First-principles data

- gallium nitride (GaN), Sc–Li defect pair (ScGa–LiGa), charge 0, spin 1, about Cs symmetry, nucleus: Ga with 4 N at 1.89 to 1.97 Å, 3.29 Å from the atom with the most spin, mean of 2 alike: r2SCAN on HSE06 geometries (remark: the isotropic part lacks core polarization; in a test radical the isotropic part was over 25% off the all-electron value) Fermi contact term for ⁶⁹Ga -13.9 MHz, b(⁶⁹Ga) (axial hf term, A∥ = a + 2b) 0.45 MHz
- β-Ga2O3 [C2/m], Ge on Ga's site next to Ti on Ga's site, charge +1, spin 1/2, on the Ga site with 4 O at a mean 1.84 Å and the Ga site with 6 O at a mean 2.00 Å, about C1 symmetry, nucleus: Ga with 6 O at 1.93 to 2.04 Å, 3.11 Å from the atom with the most spin: DFT-HSE06 (remark: rough, as it's sensitive to the k-mesh; the isotropic part lacks core polarization) Fermi contact term for ⁶⁹Ga 77.7 MHz, b(⁶⁹Ga) (axial hf term, A∥ = a + 2b) 0.95 MHz